Computed values

Q: What does r²SCAN+D4 give for the neutral point defect V_F in Na3PoF (Pm-3m, #221) (supercell size: 40 atoms) (remark: doubtful: the moment doesn't fit the electron count, so bands are partly filled on this k-mesh)?
A: The calculated largest spacing between adjacent energy levels near the Fermi level is 0.921 eV and the calculated E_LUMO − E_HOMO is 0.000 eV.

Task: estimate the MS-B86bl result for L12 Ni3Sn (Pm-3m, #221).
Answer: N(E) within ~0.4 eV of E_F 0.759 states/eV per atom

Q: What does DD-r²SCANH give for RbAgPtF6 (P312, #149)?
A: The calculated largest spacing between adjacent energy levels near the Fermi level is 7.221 eV and the calculated E_LUMO − E_HOMO is 7.221 eV.

Q: What does r2SCAN give for the point defect Ba_Sr (next to 8 Ag and 4 Zn) in Sr2Ag3Zn (Fmmm, #69) (1/12 substitution)?
A: The energy of substitution is 0.07 eV.

Q: What does PET-OMat-S (machine-learned potential) give for a neutral Au vacancy in ScPtAu (I4mm) (27-atom cell, from the pure elements)?
A: The E_form is 1.35 eV.

Task: estimate the r²SCAN+SOC result for the point defect Pd_Pt (next to 3 Ge, 5 Pt and 2 Si) in ordered Pt3Ge1.5Si0.5 (C2/m, #12) (1/18 substitution) (remark: doubtful: it includes the strain energy of another functional's geometry).
Answer: energy of substitution -0.15 eV

Task: estimate the HSE06 result for the point defect Ni_Pd in W2Ir9Pd (P4/mmm, #123) (1/4 substitution).
Answer: N(E) within ~0.4 eV of E_F 0.439 states/eV per atom

Q: What does MGGAC give for a WTiSiGe3(100) slab (C2, #5) (slab thickness = 10.5 Å)?
A: The N(E) within ~0.2 eV of E_F is 0.436 states/eV per atom.

Task: estimate the MACE-MPA-0 (machine-learned potential) result for BaMgAu (P-62m).
Answer: atomic volume 30.1 A^3/atom

Task: estimate the r2SCAN result for the neutral point defect Ba_i in Ba3NiN2O (P4/mmm, #123) (vs. pure elements, 28 atoms/cell).
Answer: E_form 3.57 eV

Task: estimate the HSE12s result for PtCu2Al (F-43m, #216).
Answer: N(E) within ~0.2 eV of E_F 0.249 states/eV per atom and mean magnitude of the group velocity on the Fermi surface 12.90 10⁵ m/s

Task: estimate the r2SCAN result for CsMo3S3 (P63/m, #176).
Answer: formation energy per atom -0.99 eV per atom